Calculated properties

Within r2SCAN+rVV10, a polar o-phase (Pca21) Hf₀.₅Zr₀.₅O₂ (001) film with 6 layers of metal ions and vacuum on both sides (polar c axis, alternating Hf and Zr planes, 1 H₂O adsorbed on each surface per 26 Å² cell, surfaces labeled by the as-cut polarization) (remark: not checked against measurements; the film left that phase as it relaxed, and what it became depends on the search; sensitive to the arrangement of H; the k-mesh can miss a band edge) is found to have an electron affinity of the positive polar surface of 2.22 eV and an electron affinity χ of the negatively poled surface of 2.63 eV.

Within one-shot HSE06 on r2SCAN+rVV10 orbitals and geometries, a polar o-phase (Pca21) ZrO₂ (011) film with 8 layers of metal ions and vacuum on both sides (c-axis polarization, 3 HCl added to each side of the slab, in-plane cell area 38 Å²) (remark: not checked against measurements; it may have no barrier to the lower form; sensitive to the arrangement of H; only metastable; the k-mesh can miss a band edge) is found to have an electron affinity E_vac − EC (bulk EC, surface with negative bound polarization charge) of 3.61 eV.